First-principles data

orthorhombic W3MoSe8 in Imm2, No. 44, (010)-plane biaxial strain: -1% / GFN1-xTB (tight binding) / calculated minimum vertical band gap: 1.432 eV
tetragonal CeAgCuGe2 in I-4m2, No. 119, (001)-plane biaxial strain: +1% / r²SCAN / net spin moment: 0.19 μB per atom
HfZr3O8 in P-4m2 / r²SCAN (remark: doubtful: it includes the strain energy of another functional's geometry) / E_form: -3.80 eV/atom
orthorhombic CuZnAlAs2 in Pmmm, No. 47 / PBE / E_form: 0.15 eV/atom
triclinic Sc3Mn2FeO9 in P-1, No. 2 / PBE+U / net spin moment: 0.53 μB per atom
Ba3ZrHf2O9 in P4/mmm, +1% biaxial strain in the (001) plane, other dimensions held / PBEsol (remark: without LO-TO splitting) / top zone-centre optical mode: 731 1/cm
orthorhombic Hg2TeO3 in Pma2, No. 28 / HSE06@PBE (remark: doubtful: the step to a band edge, which was taken from another method's bands, may not hold here) / calculated minimum vertical band gap: 2.990 eV
CaHfH6 in C2/m / LDA / volume per atom: 7.4 Å³ per atom
cubic perovskite CsCdBr3 in Pm-3m, No. 221 / PBEsol / me*: 0.14 m_e
tetragonal Fe2RhCo in P4/mmm, No. 123 / PBEsol / electronic DOS in a window of about ±0.2 eV centered on the Fermi energy: 0.811 states/eV per atom / mean Fermi velocity ⟨vF⟩: 2.944 10⁵ m/s / spin polarisation near the Fermi level: -63.64 % / highest spin moment of any atom: 2.906 μB
tetragonal GaAlN2 in P4/mmm, No. 123 / PW91 / E_form: -0.59 eV/atom
hexagonal MgBi in P-6m2, No. 187, (0001)-plane biaxial strain: +2% / PET-OMAD-S (machine-learned potential) / ΔE vs. the undeformed cell: 2.484 meV atom⁻¹ / avg. in-plane stress (+ = tension): 0.718 GPa
monoclinic B4N3P in C2/m, No. 12 / rVV10 / electronic DOS in a window of about ±0.4 eV centered on the Fermi energy: 0.086 states/eV per atom
tetragonal Ba2ZrNbO6 in P4/mmm, No. 123, at the lattice parameters of Sr2ZrNbO6 / PBE / electronic DOS in a window of about ±0.2 eV centered on the Fermi energy: 0.219 states/eV per atom
cubic CuAlCr4S8 in F-43m, No. 216 / PBE / E_form: -0.78 eV/atom
monoclinic PtNi3Ti2Si2 in Pm, No. 6 / SevenNet-l3i5 (machine-learned potential) / volume per atom: 13.0 Å³ per atom